Formula & Symmetry & Functional & Theoretical bandgap energy [eV] \\
\hline
rhombohedral TlSiSe3 & R-3 & hybrid DFT (HSE06) & 0.57 \\